LaCu2Ga2 (I4/mmm) by r2SCAN → density 7.32 g/cm³, energy above competing phases 15 meV/atom, cohesive energy 3.96 eV/atom, states at Fermi level 0.54 per eV per atom